First-principles data

Cr2NbWN4 (P3m1) (+1.6% (0001) biaxial strain) was studied in M06-SX, where its DOS near EF (about ±0.2 eV) equals 0.181 states/eV per atom.
Within DFT-LDA, TaN (P-62m) (under uniaxial strain of +3% in the [1-100] direction) (remark: doubtful: the average over energy may be far from the value at the Fermi level itself, and can even change the other way) is found to have a DOS near EF (about ±0.2 eV) of 0.112 states/eV per atom.
Within DFT (PBEsol), MnFe2PtPd2 (P2/m) (at the lattice parameters of MnFe2PtNi2) is found to have a DOS near EF (about ±0.2 eV) of 0.905 states/eV per atom, a spin polarization ratio near the Fermi energy of 14.43 % and a highest spin magnetic moment among all atomic sites of 2.681 μ_B.
Within DFT (PBEsol), In2SnSTe2 (P3m1) (at the lattice parameters of In2GeSTe2) is found to have a DOS near EF (about ±0.2 eV) of 0.503 states/eV per atom.
Within r2SCAN meta-GGA, MnPt4CoNi3 (Imm2) (+1% (001) biaxial strain) is found to have a DOS near EF (about ±0.2 eV) of 0.790 states/eV per atom, a spin polarization ratio near the Fermi energy of -37.51 %, a highest spin magnetic moment among all atomic sites of 3.856 μ_B, an energy relative to the unstrained structure of 3.002 meV/atom and a half-trace of the in-plane stress tensor (compression negative) of 3.479 GPa.
Nb2VNi (Ama2) was studied in DFT (PBEsol), where its DOS near EF (about ±0.2 eV) equals 1.345 states/eV per atom.
CoPdGe2Si2 (R-3m) (at the lattice parameters of RuPdGe2Si2) was studied in DFT (PBEsol), where its DOS near EF (about ±0.2 eV) equals 0.314 states/eV per atom.
Within DFT (PBEsol), YPt2Ge2 (P4/nmm) (at 3 gigapascals) is found to have a DOS near EF (about ±0.2 eV) of 0.520 states/eV per atom.
Within HSE06 hybrid DFT, NbNiMo4 (Cmmm) (at the lattice parameters of NbWMo4) is found to have a DOS near EF (about ±0.2 eV) of 0.784 states/eV per atom, an arithmetic mean of the Voigt and Reuss shear moduli of 58.45 GPa, a Hill-averaged Young's modulus of 159.4 GPa, a Voigt-Reuss-Hill Poisson ratio ν_VRH of 0.363, a polycrystalline longitudinal sound velocity of 5.391 km/s and a polycrystalline transverse sound velocity of 2.497 km/s.
Cd2CoPtN (P4/mmm) was studied in WC, where its DOS near EF (about ±0.2 eV) equals 0.444 states/eV per atom.
Within r2SCAN meta-GGA, K2N2Cl (C2/m) (under uniaxial strain of +0.75% in the [100] direction) is found to have a DOS near EF (about ±0.2 eV) of 0.531 states/eV per atom, an energy relative to the unstrained structure of 0.067 meV/atom and a uniaxial stress σ (positive in tension) of 0.155 GPa.
Within rev-vdW-DF2, TaAg2 (P6_422) is found to have a DOS near EF (about ±0.2 eV) of 0.622 states/eV per atom.
YCr2Si2 (I4/mmm) was studied in r2SCAN meta-GGA, where its DOS near EF (about ±0.2 eV) equals 0.401 states/eV per atom and its highest spin magnetic moment among all atomic sites equals 2.563 μ_B.
Within r2SCAN meta-GGA, Hf3Co4Al (R-3m) is found to have a DOS near EF (about ±0.2 eV) of 0.254 states/eV per atom, a spin polarization ratio near the Fermi energy of 93.83 %, an arithmetic mean of the Voigt and Reuss shear moduli of 94.91 GPa, a Hill-averaged Young's modulus of 238.6 GPa, a second-order elastic constant C11 of 295.2 GPa and a second-order elastic constant C12 of 95.93 GPa.
Within PBEsol+D3(BJ), CaAuAs (P-6m2) is found to have a DOS near EF (about ±0.2 eV) of 0.313 states/eV per atom and a mean Fermi velocity ⟨vF⟩ of 4.792 10⁵ m/s.
Within rev-vdW-DF2, Pd5SnTe2 (I4/mmm) (-2% biaxial strain in the (001) plane) is found to have a DOS near EF (about ±0.2 eV) of 0.318 states/eV per atom, an energy relative to the unstrained structure of 7.363 meV/atom and a half-trace of the in-plane stress tensor (compression negative) of -3.256 GPa.